Simulation summary

Compound, Symmetry, Theory, "κL along a at 300 K (BTE, r2SCAN) [W m-1 K-1]", b-axis κl at T = 300 K obtained by solving the BTE with the r²SCAN functional [W m-1 K-1], Lattice thermal conductivity along [001] at 300 K obtained by solving the BTE with r2SCAN force constants [W m-1 K-1], "Mean free path above which phonons carry half of the heat at 300 K (Boltzmann transport, r²SCAN) [nm]", "Isotopically pure average lattice thermal conductivity at 300 K (r2SCAN, BTE) [W m-1 K-1]", "Four-phonon scattering rate of heat-carrying phonons normalized to their total rate at 300 K (Boltzmann equation, r2SCAN functional) [%]"
AsInSe, "Pnma, No. 62", r2SCAN+rVV10, 4.19, 10.93, 0.93, 49.4, 5.39, 9.5
LaS2Tl, "R-3m, No. 166", r2SCAN+rVV10, 2.05, 2.05, 1.16, 8.5, 1.76, 19.9
Cu2HgSiTe2Se2, C2, r2SCAN+rVV10, 1.44, 1.67, 1.69, 62.1, 1.53, 22.9
Ag2GeMgTe4, "I-4, No. 82", r2SCAN+rVV10, 0.93, 0.93, 0.84, 35.6, 0.90, 27.4
Mg2S3Zn, "Cc, No. 9", DFT-r2SCAN, 13.55, 11.67, 13.73, 112.0, 13.34, 7.6
chalcopyrite As2MgSn, -, DFT-r2SCAN, 13.71, 13.71, 14.44, 292.4, 14.23, 10.0
GaAl2As3, Cc, DFT-r2SCAN, 42.41, 37.68, 42.00, 419.0, 41.31, 9.4
CdSiN2, Pna21, r2SCAN+rVV10, 24.83, 28.45, 29.79, 435.0, 28.95, 5.6